crystal & case & functional & remark & result \\
\hline
H/Ge(111) at a coverage of one H on every top-layer Ge atom & etch step (*Ge)Si(OH)3 + HF(g) → *GeH + SiF(OH)3(g) (HF breaking the last Si-Ge back bond), cell area 1.25 nm² & r2SCAN+rVV10 & - & vibrational zero-point correction to ΔE‡ with respect to the pre-reaction adsorption complex -0.11 eV; ZPE correction to E$_{TS}$ (referenced to the separated reactants) -0.01 eV; ΔZPE_ads (before reaction) 0.11 eV; change in zero-point energy from isolated reactants to isolated products -0.01 eV \\
H/Si(111) at a coverage of one H on every top-layer Si atom & etch step (*Si)SiBr3 + HBr(g) → *SiH + SiBr4(g) (HBr breaking the last Si-Si back bond; once the site has reacted with 2 HBr), cell area 1.15 nm² & r2SCAN+rVV10 & - & vibrational zero-point correction to ΔE‡ with respect to the pre-reaction adsorption complex -0.06 eV; ZPE correction to E$_{TS}$ (referenced to the separated reactants) -0.03 eV; ΔZPE_ads (before reaction) 0.03 eV \\
α-cristobalite SiO$_{2}$(101) at a hydroxyl coverage of 4.9 nm⁻² (one OH per silanol Si) & reaction La-O-H* + Zr(NMe2)4 → La-O-Zr(NMe2)3* + HNMe2 (next cycle's ligand exchange; following O-H* + LaCp3 → O-La(C5H5)2* + CpH and then O-La(C5H5)2* + H2O → O-La(C5H5)(OH)* + CpH and then O-La(C5H5)(OH)* + H2O → O-La(OH)2* + CpH; the grafted La is bonded to two O and two OH of the surface), cell area 1.63 nm² & r2SCAN+rVV10 & other bonds change too; the starting surface has a lower form & ΔZPE‡ relative to the adsorbed pre-reaction complex -0.08 eV \\